Calculated properties

DFT (PBEsol) run on Co3Si (Pm-3m) finished: compression modulus = 264 GPa
SevenNet-l3i5 (machine-learned potential) run on MoO8Ta2 (Cmm2), (100) in-plane biaxial strain of +1.6% finished: atomic volume = 14.6 Å^3/atom
DFT (r2SCAN) run on La3O3Te (R-3) (remark: doubtful: the gap is so narrow that the bands may be crossed or inverted) finished: computed minimum direct energy gap = 0.360 eV
DFT (r2SCAN) run on CoAl3 (P63/mmc), +0.75% uniaxial strain along [0001] finished: density of states within about 0.2 eV of the Fermi energy = 0.179 states/eV per atom, strain energy = 0.708 meV per atom, longitudinal stress in uniaxial tension (+) or compression (−) = 2.176 GPa
OFR2 run on AuMn3N (P-4m2), (110) in-plane biaxial strain of +3% finished: reflectance at 589 nm = 46.33 %, real part of the complex refractive index at 589 nm = 3.113, imaginary part of the refractive index at 589 nm = 2.507, real part of the complex refractive index at 193 nm = 1.395, imaginary part of the refractive index at 193 nm = 1.935
DFT (PBEsol) run on Al4NiRh2 (R-3m) finished: compression modulus = 164 GPa
DFT (r2SCAN) run on ScCu4Sb2 (P42/mnm) finished: density of states within about 0.4 eV of the Fermi energy = 0.351 states/eV per atom
MS2 run on MgSc2SnO6 (P-3m1) (remark: doubtful: it includes the strain energy of another functional's geometry) finished: formation enthalpy = -2.75 eV atom⁻¹